Simulation summary

Formula & Space group & Functional & ρ [g/cc] & Decomposition energy ΔEd (compound minus competing phases) [meV atom⁻¹] & Cohesion energy [eV atom⁻¹] & Density of states at the Fermi level [per eV per atom] \\
\hline
Fe3Pd & P4/nmm & DFT (r2SCAN) & 8.95 & -9 & 4.59 & 0.57 \\
orthorhombic MgNiPt5Au3 & Pmm2 & DFT (r2SCAN) & 17.66 & 58 & 4.73 & 0.72 \\